DFT results

At the r2SCAN meta-GGA level, the (21-30) surface plane of Mo2Ti (P-3m1) shows a surface energy of 2.80 J/m².